First-principles data

Formula; System; Theory; Remark; Isotropic ¹⁷⁵Lu hyperfine coupling a [MHz]; Axial ¹⁷⁵Lu hyperfine coupling b (A∥ = a + 2b) [MHz]
baddeleyite-type HfO2; defect pair of substitutional Ti on the Hf site and substitutional Lu on the Hf site, charge 0, spin 1/2, about C1 symmetry, nucleus: Lu with 7 O at 2.14 to 2.33 Å, part of the defect, 3.91 Å from the atom with the most spin; r²SCAN on HSE06 geometries; the isotropic part lacks core polarization; -3.12; 0.05